Crystal; Symmetry; Case; Theory; Remark; Germanium-73 quadrupole coupling constant (QCC) [MHz]; EFG asymmetry (V_xx − V_yy)/V_zz; Integrated spin magnetization in the atom's Voronoi volume [electrons]; l = 0 projected spin population in the atom's PAW sphere [electrons]; PAW-sphere p spin population of the atom [electrons]; d-projected spin magnetization within the atom's PAW sphere [electrons]
rutile GeO2; P42/mnm; Va_O, charge +1, spin 1/2, about C2v symmetry, nucleus: Ge with 6 O at 1.87 to 1.95 Å, 3.41 Å from the atom with the most spin; hybrid DFT (HSE06); this charge is never the stable one; 18.1; 0.68; 0.018; 0.010; 0.010; 0.003